Computed values

Within PBE0-D3(BJ)//ωB97X-D3(BJ), the gas-phase dissociative ionization e⁻ + MoCp(OMe) → MoCp + OCH3⁺ (rearranged) + 2 e⁻ (remark: not checked against measurements) is found to have an Eth (thermochemical, 0 K) of 12.10 eV.

a single gas-phase pair of neutral C and Al atoms (lowest-energy electronic solution found, vs. two non-interacting atoms) was studied in scalar-relativistic ωB97M-V (remark: not checked against measurements), where its interatomic potential at 1.3 Å equals 4.531 eV, its interatomic potential at 1.4 Å equals 1.534 eV, its interatomic potential at 1.5 Å equals -0.485 eV and its interatomic potential at 1.6 Å equals -1.943 eV.